{"formula": "ordered Cs0.2Na0.2Li0.6Cl", "sg": "Pm", "xc": "DFT (PBEsol)", "net magnetization [Bohr magnetons per atom]": 0.0}
{"formula": "ThZnGa", "sg": "P-6m2", "xc": "DFT (r2SCAN)", "net magnetization [Bohr magnetons per atom]": 0.0}
{"formula": "GaTeCl", "sg": "P3m1", "xc": "HSE06+D3", "calculated lowest direct bandgap [eV]": 2.83, "crystallographic density Dx [g/cm³]": 4.32, "energy above the lowest-energy combination of other phases [meV/atom]": 38, "lab value": "GaTeCl (phase not stated): density 4.17 g/cm³"}
{"formula": "AgVTeO5", "sg": "P2_1/c", "xc": "DFT (r2SCAN)", "crystallographic density Dx [g/cm³]": 5.46, "energy above the lowest-energy combination of other phases [meV/atom]": -2, "cohesive energy Ec [eV atom⁻¹]": 4.56}
{"formula": "BiBeHBO4(OH)", "sg": "P1", "xc": "hybrid DFT (HSE06)", "calculated electronic band gap [eV]": 5.4}
{"formula": "ScZrP2", "sg": "R-3m", "xc": "DFT (PBEsol)", "lowest principal resistivity ρ_min at 300 K (phonon scattering only) [μΩ·cm]": 17.70, "resistivity anisotropy ρ_max/ρ_min": 1.07, "phonon-limited electrical resistivity at 77 K from the Ziman formula [μΩ·cm]": 2.05, "temperature coefficient of resistivity (TCR) due to electron-phonon scattering at 300 K [% per K]": 0.39, "Drude transport lifetime τtr at T = 300 K [fs]": 9.7, "plasma frequency (PBEsol) [eV]": 5.29}
{"formula": "kesterite-type Cu2ZnGeSe4", "case": "gap: HSE06, wavelength: 954, thickness: 500", "xc": "r2SCAN with independent particles and HSE06's gap, where absorption reaches 1 per μm", "optical absorption edge taken at α = 1 μm⁻¹ [eV]": 1.12}
{"formula": "PrPd2Bi", "sg": "Fm-3m", "xc": "DFT (PBEsol)", "remark": "4f moments left out", "net magnetization [Bohr magnetons per atom]": 0.0}